First-principles data

Ca3Cu2Si2 (Imm2) / DFT-r2SCAN / ΔH_f -0.39 eV atom⁻¹